Relaxed structures from a DFT study of C substituting for Si at the coincidence interface of tetragonal WSi2(110) with N-terminated TiN(111)

They can include metastable forms and reference structures, such as a clean host or a free molecule. Learned potentials proposed many of the starting structures, and made any amorphous part.

A slab (CN36Si51Ti27W26), relaxed in r2SCAN with the first 30 atoms held:
141
Lattice="9.0291 0 0 4.4596 7.8509 0 0 0 35.81" pbc="T T F"
Ti 9.008 3.496 12.332
Ti 1.488 0.871 12.423
Ti 7.527 0.857 12.367
Ti 6.018 3.502 12.382
Ti 4.458 6.132 12.35
Ti 7.488 6.1 12.364
Ti 10.525 6.139 12.375
Ti 4.536 0.872 12.461
Ti 3.003 3.52 12.505
N 0.054 0.028 13.44
N 6.02 0.035 13.446
N 10.409 2.684 13.41
N 3.004 5.223 13.431
N 7.472 7.735 13.411
N 4.603 2.68 13.467
N 8.992 5.24 13.517
N 7.53 2.649 13.585
N 6.009 5.255 13.58
Si 9.947 2.996 15.145
W 7.517 4.397 15.073
Si 7.518 1.8 15.235
Si 5.136 3.008 15.206
Si 5.261 5.669 15.233
Si 9.708 5.662 15.187
Si 7.502 7.181 15.15
W 0.703 0.423 15.442
W 5.338 0.416 15.47
W 2.986 4.462 15.484
Si 2.984 1.752 15.637
Si 12.005 7.001 15.594
C 5.938 5.277 5.054
N 5.995 5.24 6.247
N 0.024 0.002 6.522
N 6.022 0.01 6.512
N 1.492 2.627 6.488
N 7.512 2.649 6.518
N 4.503 2.652 6.526
N 2.998 5.228 6.526
N 8.978 5.228 6.516
N 7.455 7.849 6.52
Ti 6.002 1.746 7.274
Ti 2.993 1.754 7.257
Ti 9.025 1.757 7.258
Ti 10.503 4.357 7.259
Ti 8.978 6.987 7.266
Ti 11.983 6.986 7.27
Ti 4.359 4.301 7.413
Ti 7.616 4.293 7.383
Ti 5.962 7.135 7.408
N 1.518 0.883 8.734
N 3 3.497 8.742
N 9.012 3.503 8.734
N 4.508 6.1 8.743
N 4.517 0.888 8.782
N 7.526 0.884 8.77
N 6.003 3.522 8.761
N 7.477 6.111 8.756
N 10.502 6.12 8.773
Ti 3.054 0.005 9.937
Ti 6.045 0.009 9.917
Ti 1.512 2.624 9.899
Ti 7.506 2.609 9.922
Ti 6 5.245 9.89
Ti 9.019 5.274 9.919
Ti 12.019 5.274 9.949
Ti 13.478 7.849 9.936
Ti 4.527 2.611 9.96
N 6.023 1.757 11.146
N 9.033 1.762 11.118
N 4.502 4.369 11.141
N 7.505 4.369 11.127
N 10.515 4.364 11.126
N 5.987 6.989 11.121
N 8.997 6.99 11.137
N 3.015 1.76 11.152
N 11.997 6.994 11.165
Si 8.594 5.016 17.496
Si 6.387 1.12 17.641
W 8.631 2.42 17.618
Si 6.397 3.738 17.56
Si 10.871 3.747 17.637
Si 4.117 5.024 17.645
W 6.355 6.331 17.616
Si 8.615 7.624 17.632
Si 1.862 1.098 17.709
W 4.141 2.425 17.69
W 10.856 6.336 17.7
Si 13.129 7.656 17.679
W 0.75 0.45 19.921
W 5.265 0.457 19.92
Si 3.017 1.769 19.919
Si 7.528 1.774 19.886
Si 5.254 3.072 19.92
Si 9.747 3.069 19.898
W 2.984 4.371 19.918
W 7.498 4.378 19.897
Si 5.248 5.69 19.885
Si 9.742 5.684 19.912
Si 7.474 6.981 19.892
Si 11.973 6.982 19.915
Si 1.873 1.104 22.172
Si 6.388 1.103 22.177
W 4.128 2.426 22.18
W 8.637 2.415 22.174
Si 6.387 3.73 22.171
Si 10.893 3.727 22.18
Si 4.1 5.027 22.173
Si 8.613 5.025 22.191
W 6.356 6.339 22.166
W 10.871 6.33 22.181
Si 13.115 7.649 22.183
Si 8.616 7.652 22.179
W 5.272 0.442 24.413
W 0.744 0.46 24.411
Si 3.009 1.747 24.431
Si 9.752 3.058 24.444
W 7.519 4.358 24.449
Si 5.243 5.687 24.423
Si 7.478 6.996 24.431
Si 7.507 1.758 24.487
Si 5.259 3.06 24.481
W 2.979 4.383 24.465
Si 9.759 5.688 24.497
Si 11.985 7 24.48
W 6.319 6.373 26.546
Si 1.855 1.036 26.721
W 4.162 2.391 26.653
W 8.674 2.411 26.688
Si 10.973 3.543 26.681
Si 4.138 5.104 26.712
Si 8.511 5.207 26.694
Si 8.614 7.708 26.706
Si 13.145 7.704 26.741
Si 6.348 3.793 26.841
W 10.836 6.354 26.769
Si 6.383 1.064 26.853
W 9.62 4.282 28.609
W 3.13 4.229 28.752
Si 5.199 2.762 28.934
Si 7.503 2.975 28.883
Si 11.004 6.303 29.263

A slab (CN36Si51Ti27W26), relaxed in r2SCAN with the first 30 atoms held:
141
Lattice="9.0291 0 0 4.4596 7.8509 0 0 0 35.81" pbc="T T F"
Ti 9.008 3.496 12.332
Ti 1.488 0.871 12.423
Ti 7.527 0.857 12.367
Ti 6.018 3.502 12.382
Ti 4.458 6.132 12.35
Ti 7.488 6.1 12.364
Ti 10.525 6.139 12.375
Ti 4.536 0.872 12.461
Ti 3.003 3.52 12.505
N 0.054 0.028 13.44
N 6.02 0.035 13.446
N 10.409 2.684 13.41
N 3.004 5.223 13.431
N 7.472 7.735 13.411
N 4.603 2.68 13.467
N 8.992 5.24 13.517
N 7.53 2.649 13.585
N 6.009 5.255 13.58
Si 9.947 2.996 15.145
W 7.517 4.397 15.073
Si 7.518 1.8 15.235
Si 5.136 3.008 15.206
Si 5.261 5.669 15.233
Si 9.708 5.662 15.187
Si 7.502 7.181 15.15
W 0.703 0.423 15.442
W 5.338 0.416 15.47
W 2.986 4.462 15.484
Si 2.984 1.752 15.637
Si 12.005 7.001 15.594
N 0.004 0.006 6.504
N 3.015 0.006 6.503
N 6.024 0.007 6.507
N 1.493 2.623 6.503
N 4.502 2.623 6.509
N 7.51 2.622 6.502
N 2.979 5.239 6.507
N 5.986 5.239 6.502
N 8.998 5.24 6.5
Ti 6.004 1.746 7.249
Ti 9.017 1.747 7.241
Ti 4.481 4.363 7.25
Ti 7.492 4.364 7.228
Ti 10.503 4.363 7.243
Ti 5.969 6.982 7.241
Ti 8.98 6.982 7.241
Ti 11.989 6.98 7.25
Ti 2.997 1.746 7.251
N 1.523 0.889 8.785
N 4.514 0.888 8.792
N 7.529 0.887 8.778
N 2.999 3.492 8.793
N 6.004 3.499 8.792
N 9.022 3.5 8.787
N 4.487 6.113 8.779
N 7.495 6.121 8.787
N 10.5 6.115 8.782
Ti 0.012 0.014 9.908
Ti 3.028 0.015 9.899
Ti 6.039 0.016 9.918
Ti 1.51 2.629 9.9
Ti 4.509 2.627 9.926
Ti 7.52 2.621 9.881
Ti 2.989 5.245 9.92
Ti 5.99 5.25 9.88
Ti 9.018 5.254 9.875
N 6.025 1.76 11.137
N 9.027 1.758 11.118
N 4.503 4.373 11.138
N 7.501 4.371 11.124
N 10.514 4.375 11.126
N 5.984 6.985 11.118
N 8.995 6.986 11.127
N 3.016 1.758 11.155
N 12.002 6.991 11.154
Si 8.593 5.018 17.495
Si 6.386 1.12 17.64
W 8.63 2.421 17.619
Si 6.396 3.739 17.56
Si 10.871 3.748 17.635
Si 4.115 5.024 17.645
W 6.354 6.332 17.621
Si 8.615 7.626 17.631
Si 1.86 1.098 17.708
W 4.14 2.425 17.691
W 10.856 6.337 17.7
Si 13.129 7.658 17.679
W 0.749 0.453 19.924
W 5.263 0.458 19.923
Si 3.016 1.771 19.918
Si 7.528 1.776 19.884
Si 5.252 3.073 19.919
Si 9.746 3.07 19.894
W 2.983 4.372 19.922
W 7.498 4.38 19.898
Si 5.247 5.692 19.886
Si 9.743 5.686 19.907
Si 7.47 6.982 19.89
Si 11.972 6.982 19.913
Si 1.869 1.106 22.178
Si 6.387 1.103 22.17
W 4.128 2.425 22.189
W 8.637 2.419 22.178
Si 6.389 3.736 22.167
Si 10.892 3.727 22.177
Si 4.097 5.027 22.173
Si 8.613 5.028 22.182
W 6.355 6.341 22.173
W 10.87 6.333 22.188
Si 8.613 7.654 22.168
Si 13.117 7.653 22.181
W 5.27 0.446 24.424
W 0.74 0.455 24.427
Si 3.009 1.755 24.448
Si 5.239 5.694 24.433
Si 7.485 7.012 24.423
Si 7.512 1.761 24.453
Si 5.255 3.061 24.458
Si 9.749 3.061 24.458
W 2.97 4.37 24.469
W 7.512 4.382 24.457
Si 9.764 5.688 24.493
Si 11.981 6.996 24.475
W 6.29 6.402 26.608
Si 6.389 1.018 26.734
Si 1.846 1.07 26.717
W 4.199 2.411 26.683
W 8.639 2.402 26.695
Si 10.953 3.541 26.738
Si 4.097 5.081 26.656
Si 8.53 5.298 26.697
Si 8.62 7.739 26.748
Si 6.41 3.788 26.75
W 10.851 6.323 26.793
Si 13.116 7.727 26.767
C 7.519 3.178 28.414
W 9.438 4.166 28.544
W 3.315 4.13 28.743
Si 5.312 5.553 28.711
Si 5.678 2.904 28.862
Si 10.975 6.099 29.298

A slab (CN36Si51Ti27W26), relaxed in r2SCAN with the first 30 atoms held:
141
Lattice="9.0291 0 0 4.4596 7.8509 0 0 0 35.81" pbc="T T F"
Ti 9.008 3.496 12.332
Ti 1.488 0.871 12.423
Ti 7.527 0.857 12.367
Ti 6.018 3.502 12.382
Ti 4.458 6.132 12.35
Ti 7.488 6.1 12.364
Ti 10.525 6.139 12.375
Ti 4.536 0.872 12.461
Ti 3.003 3.52 12.505
N 0.054 0.028 13.44
N 6.02 0.035 13.446
N 10.409 2.684 13.41
N 3.004 5.223 13.431
N 7.472 7.735 13.411
N 4.603 2.68 13.467
N 8.992 5.24 13.517
N 7.53 2.649 13.585
N 6.009 5.255 13.58
Si 9.947 2.996 15.145
W 7.517 4.397 15.073
Si 7.518 1.8 15.235
Si 5.136 3.008 15.206
Si 5.261 5.669 15.233
Si 9.708 5.662 15.187
Si 7.502 7.181 15.15
W 0.703 0.423 15.442
W 5.338 0.416 15.47
W 2.986 4.462 15.484
Si 2.984 1.752 15.637
Si 12.005 7.001 15.594
C 5.341 3.814 5.938
N 5.9 4.902 6.141
N 4.667 2.803 6.195
N 3.015 0.014 6.489
N 6.032 0.024 6.515
N 1.551 2.613 6.478
N 7.547 2.596 6.536
N 8.984 5.222 6.504
N 4.508 7.823 6.487
N 3.006 5.226 6.581
Ti 2.97 1.719 7.286
Ti 9.068 1.726 7.257
Ti 10.505 4.357 7.273
Ti 8.997 6.967 7.276
Ti 12.006 6.987 7.269
Ti 6.141 1.649 7.429
Ti 7.618 4.284 7.374
Ti 5.99 7.083 7.35
Ti 4.33 4.472 7.696
N 1.547 0.869 8.668
N 4.523 0.916 8.728
N 7.54 0.871 8.725
N 9.031 3.493 8.726
N 7.475 6.102 8.715
N 2.989 3.48 8.758
N 5.994 3.505 8.76
N 4.488 6.137 8.752
N 10.491 6.12 8.772
Ti 1.528 2.638 9.898
Ti 7.511 2.647 9.947
Ti 6.042 5.229 9.945
Ti 9.005 5.264 9.911
Ti 4.455 7.835 9.9
Ti 7.532 7.849 9.92
Ti 10.493 7.845 9.94
Ti 4.538 2.607 9.981
Ti 11.995 5.26 9.983
N 6.029 1.749 11.15
N 9.04 1.75 11.113
N 3.019 1.752 11.149
N 7.513 4.37 11.14
N 10.511 4.357 11.139
N 5.99 6.995 11.115
N 8.996 6.988 11.14
N 4.502 4.371 11.152
N 12.006 7.003 11.173
Si 8.595 5.016 17.497
Si 6.388 1.121 17.641
W 8.632 2.42 17.618
Si 6.398 3.739 17.559
Si 10.872 3.747 17.636
Si 4.117 5.024 17.645
W 6.356 6.332 17.616
Si 8.616 7.625 17.632
Si 1.862 1.098 17.708
W 4.142 2.425 17.69
W 10.857 6.336 17.699
Si 13.13 7.657 17.679
W 0.752 0.45 19.921
W 5.266 0.458 19.92
Si 3.019 1.77 19.919
Si 7.53 1.774 19.885
Si 5.256 3.072 19.92
Si 9.749 3.069 19.897
W 2.985 4.372 19.917
W 7.5 4.379 19.897
Si 5.249 5.691 19.885
Si 9.744 5.685 19.912
Si 7.475 6.981 19.891
Si 11.975 6.982 19.915
Si 1.875 1.104 22.172
Si 6.39 1.104 22.177
W 4.13 2.427 22.179
W 8.639 2.415 22.174
Si 6.389 3.731 22.171
Si 10.895 3.728 22.179
Si 4.102 5.027 22.172
Si 8.615 5.026 22.191
W 6.358 6.34 22.166
W 10.873 6.33 22.181
Si 13.117 7.65 22.182
Si 8.618 7.653 22.178
W 5.274 0.443 24.413
W 0.746 0.461 24.411
Si 3.011 1.747 24.431
Si 9.754 3.059 24.444
W 7.521 4.359 24.449
Si 5.246 5.688 24.423
Si 7.481 6.997 24.431
Si 7.51 1.759 24.487
Si 5.261 3.061 24.48
W 2.982 4.383 24.465
Si 9.762 5.689 24.498
Si 11.987 7.001 24.479
W 6.321 6.373 26.546
Si 1.858 1.037 26.721
W 4.165 2.391 26.653
W 8.677 2.412 26.687
Si 10.976 3.544 26.68
Si 4.141 5.105 26.711
Si 8.514 5.207 26.696
Si 8.617 7.709 26.705
Si 13.147 7.705 26.741
Si 6.35 3.793 26.839
W 10.839 6.354 26.769
Si 6.386 1.065 26.854
W 9.625 4.281 28.609
W 3.136 4.228 28.751
Si 5.204 2.761 28.934
Si 7.508 2.977 28.881
Si 11.009 6.302 29.263
